ZnTe was studied in DD-r²SCANH, where its computed widest DOS gap near the Fermi level EF equals 2.496 eV and its computed energy of the lowest unoccupied state relative to the highest occupied state equals 2.496 eV. In the lab, it shows a band gap of 2.3 eV (bulk). Within DFT (PBEsol), a copper atom occupying a magnesium lattice site in monoclinic MgV2O6 [C2/c] (1-in-4 replacement) (remark: doubtful) is found to have a computed widest DOS gap near the Fermi level EF of 1.359 eV.